DFT results

Calculations on an antimony-on-tellurium substitution (Sb_Te) (next to 4 Cd) in Cd3Mg3Se4Te2 [#156] (sublattice concentration 1/8) with r²SCAN+D3(BJ) yield a ΔE_sub of 1.58 eV.
With r²SCAN+SOC, we obtain for a lithium-on-copper substitution (Li_Cu) in Cu3Au [#194] (sublattice concentration 1/18) (remark: doubtful: it includes the strain energy of another functional's geometry) a ΔE_sub of -0.61 eV.
With LDA, we obtain for a lithium-on-copper substitution (Li_Cu) (site 3 of 4) in ordered Mg0.75Zn0.25Cu2 [#8] (sublattice concentration 1/24) (remark: doubtful: it includes the strain energy of another functional's geometry) a ΔE_sub of 0.24 eV.
With r2SCAN, we obtain for a gallium-on-cadmium substitution (Ga_Cd) (site 1 of 5) in HgCd5S3Se3 [#8] (sublattice concentration 1/15) a ΔE_sub of 0.75 eV.
With WC, we obtain for an arsenic-on-sulfur substitution (As_S) (next to 4 Mg) in Cd3Mg3S2Se4 [#156] (sublattice concentration 1/8) (remark: doubtful: it includes the strain energy of another functional's geometry) a ΔE_sub of 3.31 eV.
Calculations on an aluminum-on-platinum substitution (Al_Pt) in fluorite-type Sn2Pt (sublattice concentration 1/8) with OFR2 (remark: doubtful: it includes the strain energy of another functional's geometry) yield a ΔE_sub of 2.01 eV.
With r2SCAN, we obtain for a scandium-on-yttrium substitution (Sc_Y) in NiY2As2 [#194] (sublattice concentration 1/12) (remark: doubtful: it includes the strain energy of another functional's geometry) a ΔE_sub of 0.53 eV.
Calculations on a titanium-on-hafnium substitution (Ti_Hf) in Co4Hf2ScSi4 [#12] (sublattice concentration 1/6) with r2SCAN yield a ΔE_sub of 0.19 eV.
Calculations on a boron-on-carbon substitution (B_C) in Hf4SiC2 [#11] (sublattice concentration 1/8) with PET-OMat-S (machine-learned potential) yield a ΔE_sub of 0.95 eV.
With PBEsol, we obtain for an iodine-on-tellurium substitution (I_Te) (4-fold site) in AlCsTe2 [#5] (sublattice concentration 1/16) a ΔE_sub of 0.57 eV.
With LDA, we obtain for Se substituting for N (next to 1 Al and 3 Ga) in Ga3AlN2P2 [P3m1] (1 in 8) (remark: doubtful: it includes the strain energy of another functional's geometry) a ΔE_sub of 0.78 eV.
With r2SCAN, we obtain for Rb substituting for K in K3B6O10Br [R3m] (1 in 6) a ΔE_sub of 0.13 eV.
Calculations on Au substituting for Ag in Sc2AgAl2 [P4/mbm] (1 in 6) with HSE06 yield a ΔE_sub of -1.18 eV.
With PBEsol, we obtain for a chromium-on-vanadium substitution (Cr_V) in tetragonal scheelite VBiO4 (sublattice concentration 1/4) (remark: doubtful: the cell isn't fully relaxed) a ΔE_sub of 2.39 eV.
With PBEsol, we obtain for a phosphorus-on-carbon substitution (P_C) (site 1 of 4) in ordered Hf2.5Zr0.5C2N [#156] (sublattice concentration 1/16) a ΔE_sub of 1.53 eV.
Calculations on a tin-on-aluminum substitution (Sn_Al) in AlZn2AgLa4 [#166] (sublattice concentration 1/4) with r²SCAN+D3(BJ)-ATM+SOC (remark: doubtful: it includes the strain energy of another functional's geometry) yield a ΔE_sub of -0.89 eV.
Calculations on a niobium-on-tungsten substitution (Nb_W) in Rh9WSc2 [#123] (sublattice concentration 1/4) with HSE06 yield a ΔE_sub of -1.24 eV.
With PBEsol, we obtain for a gold-on-antimony substitution (Au_Sb) in famatinite Cu3SbS4 [#121] (sublattice concentration 1/4) a ΔE_sub of 0.90 eV.
Calculations on an erbium-on-tantalum substitution (Er_Ta) in Ta2O5 [#65] (sublattice concentration 1/12) with PBEsol yield a ΔE_sub of 3.48 eV.
Calculations on an aluminum-on-indium substitution (Al_In) in TiAl3-type InPd3 (sublattice concentration 1/8) with r2SCAN yield a ΔE_sub of -0.39 eV.
Calculations on an yttrium-on-bismuth substitution (Y_Bi) in Bi2O2Te [#139] (sublattice concentration 1/10) with MACE-MPA-0 (machine-learned potential) yield a ΔE_sub of -4.94 eV.
With r²SCAN+rVV10+SOC, we obtain for an indium-on-tin substitution (In_Sn) (site 2 of 6) in Sn3GeSi2 [#8] (sublattice concentration 1/18) (remark: doubtful: it includes the strain energy of another functional's geometry) a ΔE_sub of 0.21 eV.
Calculations on a copper-on-platinum substitution (Cu_Pt) (site 2 of 2) in D024 Pt3Ti [#194] (sublattice concentration 1/24) with r²SCAN+SOC (remark: doubtful: it includes the strain energy of another functional's geometry) yield a ΔE_sub of 0.63 eV.
Calculations on a lead-on-bismuth substitution (Pb_Bi) in BiRh2La5 [#69] (sublattice concentration 1/4) with MS-B86bl (remark: doubtful: it includes the strain energy of another functional's geometry) yield a ΔE_sub of 0.53 eV.
Calculations on a germanium-on-tin substitution (Ge_Sn) (site 1 of 2) in Sn3InTe4 [#123] (sublattice concentration 1/12) with HSE06 yield a ΔE_sub of 0.57 eV.
With HSE06, we obtain for a fluorine-on-boron substitution (F_B) in Rh9La3B2Sb [#164] (sublattice concentration 1/4) (remark: doubtful: it includes the strain energy of another functional's geometry) a ΔE_sub of 1.39 eV.
Calculations on a hafnium-on-titanium substitution (Hf_Ti) in In2Rh3Ti [#123] (sublattice concentration 1/4) with r2SCAN yield a ΔE_sub of -0.18 eV.
Calculations on S substituting for P (3-fold site) in RhNiP [P31m] (1 in 9) with r2SCAN yield a ΔE_sub of 1.03 eV.
With MACE-MPA-0 (machine-learned potential), we obtain for a tellurium-on-selenium substitution (Te_Se) (site 1 of 4) in 6R-TaSe2 (sublattice concentration 1/16) (remark: doubtful: it includes the strain energy of another functional's geometry) a ΔE_sub of 0.80 eV.
Calculations on a hafnium-on-niobium substitution (Hf_Nb) in NbTe4 [#15] (sublattice concentration 1/6) with r2SCAN (remark: doubtful: it includes the strain energy of another functional's geometry) yield a ΔE_sub of -1.21 eV.
Calculations on a silver-on-copper substitution (Ag_Cu) in Al7Cu2Ca3 [#12] (sublattice concentration 1/6) with MACE-MPA-0 (machine-learned potential) yield a ΔE_sub of 0.20 eV.
With HSE06, we obtain for a boron-on-silicon substitution (B_Si) (site 2 of 3) in ordered Sn0.1875Si0.3125Ge0.5 [#82] (sublattice concentration 1/10) (remark: doubtful: it includes the strain energy of another functional's geometry) a ΔE_sub of 1.29 eV.